First-principles data

DFT-r2SCAN gives tetragonal ZnIn2Se4 (space group P-42m) (under biaxial strain of +1% in the (001) plane) (remark: without LO-TO splitting) a highest optical phonon frequency at Γ of 209 1/cm. PET-OMAD-S (machine-learned potential) gives cubic Ba2GaSbO6 (space group Fm-3m) a longitudinal sound velocity v_l (polycrystalline) of 6.062 km s⁻¹, a S-wave velocity of the polycrystalline material of 3.504 km s⁻¹ and a Debye temperature from elastic constants of 491.6 K.